Computed values

* α-cristobalite SiO2(101) with 4.9 single silanols per nm², band of the O-H stretch of weakly hydrogen-bonded OH bonded to Si (the higher in wavenumber of 2 such; 2 modes per cell) at the reacting site before the step O-H* + SiMe3(OMe) → O-SiMe2(OMe)* + CH4, 1.6 nm² cell: r2SCAN+rVV10 (remark: such values missed their lab check in r2SCAN+rVV10) intensity-weighted ⟨ν̃_harm⟩ 3773 1/cm, harmonic frequency with H replaced by D 2748 1/cm